Simulation summary

| crystal | case | theory | average length of the bonds formed by Ga within a ferroelectric domain [Å] | average gallium bond length at the domain wall [Å] | d_mean(Ga) at the domain-wall-motion transition state [Å] |
|---|---|---|---|---|---|
| w-GaN with a 180° domain wall on (10-10) | IDB* boundary on {10-10}, -4% equibiaxial strain ⊥ c | r²SCAN+rVV10 | 1.906 | 1.895 | 1.887 |